Computed values

Task: estimate the BEEF-vdW on rev-vdW-DF2 geometries result for an ordered monolayer of the alkene C20H40 (C-H* + R-CH=CH2 → C-CH2CH2R*, R = octadecyl) on diamond(111) surface whose top C atoms each carry one H (coverage 3.65 molecules nm⁻², 1 per surface cell) (remark: this kind of calculation missed its lab check; such changes were mostly too negative).
Answer: work function change upon coating (vacuum level shift, no band bending) -0.37 eV

Q: What does optB88-vdW on rev-vdW-DF2 geometries give for an ordered monolayer of the carboxylic acid C12H25NO2 (R-COOH → RCOO* + ½ H2, R = 11-aminoundecyl) on clean NiAl(110) surface (coverage 4.33 molecules nm⁻², 1 per surface cell) (remark: this kind of calculation missed its lab check; such changes were mostly too negative; noisy by about 0.05 eV)?
A: The WF shift vs. uncoated substrate is -2.56 eV.

Task: estimate the optB88-vdW on rev-vdW-DF2 geometries result for an ordered monolayer of C6H6O (R-OH → RO* + H*, R = phenyl, H* on a surface anion) on unpassivated (110) face of rutile-structured SnO₂ (coverage 2.33 molecules nm⁻², 1 per surface cell) (remark: this kind of calculation missed its lab check; sensitive to the slab's thickness; such changes were mostly too negative).
Answer: work function change upon coating (vacuum level shift, no band bending) -1.39 eV

Q: What does BEEF-vdW on rev-vdW-DF2 geometries give for an ordered monolayer of the alcohol C8H18O (R-OH → RO* + ½ H2, R = octyl) on clean Ag(111) (coverage 5.56 molecules nm⁻², 2 per surface cell) (remark: this kind of calculation missed its lab check; such changes were mostly too negative)?
A: The WF shift vs. uncoated substrate is -0.53 eV.

Task: estimate the r2SCAN+rVV10 on rev-vdW-DF2 geometries result for an ordered monolayer of the phosphonic acid C8H19O3P (R-PO(OH)2 → RPO3H* + ½ H2, R = octyl) on bare WC(0001), ending in W (3.42 molecules per nm², 1 per cell) (remark: this kind of calculation missed its lab check; such changes were mostly too negative).
Answer: WF shift vs. uncoated substrate -2.72 eV

Task: estimate the r2SCAN+rVV10 on rev-vdW-DF2 geometries result for an ordered monolayer of the amine C8H19N (R-NH2 → RNH2*, R = octyl) on clean Rh(111) (coverage 4.02 molecules nm⁻², 1 per surface cell) (remark: this kind of calculation missed its lab check; such changes were mostly too negative).
Answer: WF shift vs. uncoated substrate -2.90 eV

Task: estimate the BEEF-vdW on rev-vdW-DF2 geometries result for an ordered monolayer of the thiol C18H38S (R-SH → RS* + H*, R = octadecyl, H* on a surface anion) on clean MgO(100) surface (coverage 3.25 molecules nm⁻², 2 per surface cell) (remark: this kind of calculation missed its lab check; such changes were mostly too negative; protons moved, so the layer isn't quite the equation's product).
Answer: work function change upon coating (vacuum level shift, no band bending) 0.63 eV

Task: estimate the BEEF-vdW on rev-vdW-DF2 geometries result for an ordered monolayer of the sulfonic acid C12H26O3S (R-SO3H → RSO3* + H*, R = dodecyl, H* on a surface anion) on bare GaN(10-10) (3.04 molecules per nm², 1 per cell) (remark: this kind of calculation missed its lab check; such changes were mostly too negative).
Answer: work function change upon coating (vacuum level shift, no band bending) -0.29 eV